| Formula | Symmetry | System | Theory | Result |
|---|---|---|---|---|
| In₂AlP₂As | Cm, #8 | lattice fixed to that of In₂GaP₂As | r²SCAN | mean nearest-neighbor separation 2.450 Å; mean distance d_avg of the 4 nearest atoms from the Al site 2.411 Å |
| Sn2Ge5Se3Te4 | Cm | +3% biaxial strain in the (100) plane, other dimensions held | r²SCAN | mean nearest-neighbor separation 2.743 Å; minimum first-shell distance around Ge 2.602 Å; longest Ge–X distance (X = first-shell neighbor) 3.732 Å |
| Fe₄PtNi | P6/mmm, #191 | +2% (0001) biaxial strain, out-of-plane dimension fixed | GGA-PBEsol | mean nearest-neighbor separation 2.395 Å; minimum first-shell distance around Pt 2.462 Å; longest Pt–X distance (X = first-shell neighbor) 2.677 Å |
| LuRu₂GeSi | I4mm, #107 | lattice fixed to that of LaRu₂GeSi | GGA-PBEsol | mean nearest-neighbor separation 2.555 Å; mean distance d_avg of the 18 nearest atoms from the Lu site 3.312 Å |
| TeSe | P1, #1 | +1% [100] uniaxial strain, lateral dimensions fixed | HSE06+D3 | mean nearest-neighbor separation 2.507 Å; minimum first-shell distance around Se 2.376 Å; longest Se–X distance (X = first-shell neighbor) 2.590 Å |
| ZrTaMo₄ | Cmmm, #65 | sheared by +2.4% between the [010] and [001] axes | r²SCAN | mean nearest-neighbor separation 2.723 Å; minimum first-shell distance around Ta 2.819 Å; longest Ta–X distance (X = first-shell neighbor) 3.209 Å |
| V₂NiRu₇Si₆ | Fmm2, #42 | -2.25% (001) biaxial strain, out-of-plane dimension fixed | r²SCAN | mean nearest-neighbor separation 2.404 Å; minimum first-shell distance around V 2.453 Å; longest V–X distance (X = first-shell neighbor) 3.007 Å |
| HfFe₂ | Fd-3m, #227 | lattice fixed to that of HfMo₂ | GGA-PBEsol | mean nearest-neighbor separation 2.800 Å; mean distance d_avg of the 6 nearest atoms from the Fe site 2.648 Å |
| CdSnAsSb | Cc, #9 | +2% [001] uniaxial strain, lateral dimensions fixed | r²SCAN | mean nearest-neighbor separation 2.710 Å; minimum first-shell distance around As 2.663 Å; longest As–X distance (X = first-shell neighbor) 2.682 Å |
| FrAgSnCl₂F₄ | C2, #5 | +1.6% (001) biaxial strain, out-of-plane dimension fixed | HSE | mean nearest-neighbor separation 2.281 Å; minimum first-shell distance around Cl 2.451 Å; longest Cl–X distance (X = first-shell neighbor) 2.651 Å |
| PdNi₆Co₃Sn₂ | P-3m1, #164 | lattice fixed to that of PdNi₆Au₃Sn₂ | GGA-PBEsol | mean nearest-neighbor separation 2.536 Å; average distance from the Co site to the atoms in its nearest-neighbour shell 2.774 Å |
| InGaMgO₄ | R3m, #160 | +1.6% (0001) biaxial strain, out-of-plane dimension fixed | r²SCAN | mean nearest-neighbor separation 2.002 Å; minimum first-shell distance around O 1.932 Å; longest O–X distance (X = first-shell neighbor) 2.212 Å |
| Pb5STe2Se2 | Imm2 | +1.5% uniaxial strain along [010], other dimensions held | HSE | mean nearest-neighbor separation 3.074 Å; minimum first-shell distance around Pb 3.007 Å; longest Pb–X distance (X = first-shell neighbor) 3.253 Å |
| Ta3WB3 | R3m | on the lattice of Ta3WC3 | r²SCAN | mean nearest-neighbor separation 2.193 Å; mean distance d_avg of the 6 nearest atoms from the B site 2.207 Å |
| ScSi2 | Cmcm | +3% shear strain between [010] and [100] | r²SCAN | mean nearest-neighbor separation 2.562 Å; minimum first-shell distance around Sc 2.720 Å; longest Sc–X distance (X = first-shell neighbor) 2.969 Å |
| Ca2PtCuAl4 | Amm2 | on the lattice of Ba2PtCuAl4 | GGA-PBEsol | mean nearest-neighbor separation 2.755 Å; average distance from the Ca site to the atoms in its nearest-neighbour shell 3.668 Å |
| BaPdF₅ | Immm, #71 | +1% (001) biaxial strain, out-of-plane dimension fixed | r²SCAN | mean nearest-neighbor separation 2.071 Å; minimum first-shell distance around Ba 2.529 Å; longest Ba–X distance (X = first-shell neighbor) 2.633 Å |
| In6Ga2N | Fm-3m | on the lattice of Sc6Ga2N | r²SCAN | mean nearest-neighbor separation 2.443 Å; average distance from the In site to the atoms in its nearest-neighbour shell 2.255 Å |
| NaNCO | R3m, #160 | +2.4% (0001) biaxial strain, out-of-plane dimension fixed | GGA-PBEsol | mean nearest-neighbor separation 1.520 Å; minimum first-shell distance around Na 2.464 Å; longest Na–X distance (X = first-shell neighbor) 2.539 Å |
| Hf₂SnSe₆ | C2/m, #12 | lattice fixed to that of Ti₂SnSe₆ | r2SCAN+rVV10 | mean nearest-neighbor separation 2.637 Å; mean distance d_avg of the 6 nearest atoms from the Hf site 2.647 Å |
| CaScPb₆ | P4/mmm, #123 | lattice fixed to that of CaScIn₆ | r²SCAN | mean nearest-neighbor separation 3.219 Å; mean distance d_avg of the 12 nearest atoms from the Pb site 3.244 Å |
| PtCoO₂ | R-3m, #166 | sheared by +2.25% between the [1-100] and [0001] axes | r²SCAN | mean nearest-neighbor separation 1.919 Å; minimum first-shell distance around O 1.892 Å; longest O–X distance (X = first-shell neighbor) 2.000 Å |
| W₂SSe₂Te | P3m1, #156 | +1.6% (0001) biaxial strain, out-of-plane dimension fixed | HSE06+D3 | mean nearest-neighbor separation 2.521 Å; minimum first-shell distance around W 2.431 Å; longest W–X distance (X = first-shell neighbor) 2.687 Å |
| VNiGe | P-6m2, #187 | sheared by +1.5% between the [0001] and [1-100] axes | r²SCAN | mean nearest-neighbor separation 2.432 Å; minimum first-shell distance around V 2.668 Å; longest V–X distance (X = first-shell neighbor) 2.728 Å |
| MoNi4 | I4/m | +2% biaxial strain in the (110) plane, other dimensions held | r²SCAN | mean nearest-neighbor separation 2.538 Å; minimum first-shell distance around Mo 2.544 Å; longest Mo–X distance (X = first-shell neighbor) 2.585 Å |
| Y₂AsPO₆ | R3m, #160 | lattice fixed to that of Sc₂AsPO₆ | HSE | mean nearest-neighbor separation 1.760 Å; average distance from the Y site to the atoms in its nearest-neighbour shell 2.122 Å |
| Ca3HfMn2O9 | P-3m1 | on the lattice of Sr3HfMn2O9 | HSE | mean nearest-neighbor separation 2.027 Å; mean distance d_avg of the 12 nearest atoms from the Ca site 2.754 Å |
| CeIrSn₃ | I4mm, #107 | lattice fixed to that of CeIrGe₃ | GGA-PBEsol | mean nearest-neighbor separation 2.548 Å; average distance from the Sn site to the atoms in its nearest-neighbour shell 2.538 Å |
| Mn₃Cu₃Se₈ | R-3m, #166 | up-up-down spin configuration | GGA-PBEsol | mean nearest-neighbor separation 2.374 Å |
| Ta₂CrFeRu₂ | C2/m, #12 | +4.5% [100] uniaxial strain, lateral dimensions fixed | r²SCAN | mean nearest-neighbor separation 2.619 Å; minimum first-shell distance around Ta 2.895 Å; longest Ta–X distance (X = first-shell neighbor) 3.122 Å |
| Bi₂Te₃ | - | 2D form | r²SCAN | mean nearest-neighbor separation 2.981 Å; thickness between the outermost atoms 6.586 Å; lattice parameter a 4.393 Å; cell length b 11.01 Å; average distance from the Bi site to the atoms in its nearest-neighbour shell 3.098 Å |
| Mo₄Ru₂NiAl₉ | P4mm, #99 | lattice fixed to that of Ti₄Ru₂NiAl₉ | r²SCAN | mean nearest-neighbor separation 2.695 Å; mean distance d_avg of the 12 nearest atoms from the Mo site 2.754 Å |